{"compound": "Ba2SrCaS4", "space_group": "Imma", "method": "LDA", "remark": "doubtful: it includes the strain energy of another functional's geometry", "formation energy [eV/atom]": -2.4}
{"compound": "Co3FeSc2", "space_group": "R-3m", "method": "LDA", "remark": "doubtful", "formation energy [eV/atom]": -0.4}
{"compound": "LiZr4TiGe4", "space_group": "P4/m", "method": "GGA-PBEsol", "formation energy [eV/atom]": -0.8}
{"compound": "SrPdO3", "space_group": "P63/mmc", "method": "r²SCAN", "formation energy [eV/atom]": -1.6}
{"compound": "PdPt3GeSi3", "space_group": "R3m", "method": "LAK", "remark": "doubtful: it includes the strain energy of another functional's geometry", "formation energy [eV/atom]": -0.4}
{"compound": "Co2La", "space_group": "Fd-3m", "system": "magnetic ordering: ferromagnetic", "method": "LDA", "remark": "doubtful: it includes the strain energy of another functional's geometry", "formation energy [eV/atom]": -0.1}
{"compound": "Se2SnZn", "space_group": "P3m1", "method": "PET-MAD-S 1.6+D3(BJ) (machine-learned potential)", "formation energy [eV/atom]": -0.5}
{"compound": "C4H3IN2", "space_group": "Pnma", "method": "PET-MAD-S 1.6+D3(BJ) (machine-learned potential)", "formation energy [eV/atom]": 0.0}